Computed values

Formula	Space group	System	Method	Remark	Specific surface energy [J/m²]
AuRhFe2(100)	I4/mmm	film 5.7 angstroms in thickness	PBEsol+SOC	-	2.26
Al2GaAsSb2(100)	I-4m2	film 10.6 angstroms in thickness	r2SCAN meta-GGA	-	0.66
Ir3CuAl4	P4/mmm	(110) surface, 10.5 Å film	HSE06 hybrid DFT	doubtful: it includes the strain energy of another functional's geometry	1.91
Ba5Zn4Ga	P4/mmm	(110) surface, 11.3 Å film	r2SCAN meta-GGA	-	0.46
MnYCsBr6(11-20)	P312	film 3.5 angstroms in thickness	HSE06 hybrid DFT	-	0.13
Ir3B2	Fdd2	(010) surface, 9.0 Å film	DFT (PBEsol)	-	3.01
In3Te	Pnma	(001) surface, 6.5 Å film	HSE06 hybrid DFT	doubtful: it includes the strain energy of another functional's geometry	0.21
Ti4Mo3	R-3m	(0001) surface, 12.8 Å film	SevenNet-l3i5 (machine-learned potential)	-	2.53
Al2ZnY8(010)	C2/m	film 7.6 angstroms in thickness	r2SCAN meta-GGA	-	1.10
MoNaKO2F4(100)	P4/nmm	film 6.0 angstroms in thickness	r2SCAN meta-GGA	-	0.21
Pt3Rh(11-20)	R-3m	film 6.9 angstroms in thickness	HSE06 hybrid DFT	doubtful: it includes the strain energy of another functional's geometry	2.03
YIr2O6	P-31m	(11-20) surface, 10.4 Å film	r2SCAN meta-GGA	not the ground state	1.58